Simulation summary

With r²SCAN, we obtain for Y4GaGe3 (space group Pmm2) a mean Bader charge on yttrium atoms of 1.54 e, a mean Bader charge on gallium atoms of -1.36 e and a mean Bader charge on germanium atoms of -1.60 e.

Calculations on Zr4CS5 (space group C2/m) with r²SCAN yield a mean Bader charge on zirconium atoms of 2.01 e, a mean Bader charge on carbon atoms of -2.19 e and a mean Bader charge on sulfur atoms of -1.17 e.

Calculations on V2CrTe4 (space group Cm) with r²SCAN yield a mean Bader charge on chromium atoms of 0.98 e, a mean Bader charge on vanadium atoms of 1.12 e and a mean Bader charge on tellurium atoms of -0.81 e.

Calculations on PdMnSc2C (space group P4/mmm) with r²SCAN yield a mean Bader charge on scandium atoms of 1.64 e, a mean Bader charge on manganese atoms of 0.49 e, a mean Bader charge on palladium atoms of -1.74 e and a mean Bader charge on carbon atoms of -2.03 e.